First-principles data

According to r2SCAN, neutral aluminum on the indium site (AlIn) (site 5 of 5) in In5AlP5As [Cm] (supercell of 36 atoms) has a calculated largest energy gap near the Fermi level of 1.265 eV and a calculated HOMO-LUMO energy gap ΔEHL of 1.265 eV.

At the HLE17 level, a neutral S vacancy (next to 3 Pt) in HfPtS2Se2 [P3m1] (24-atom cell) shows a calculated HOMO-LUMO energy gap ΔEHL of 0.110 eV.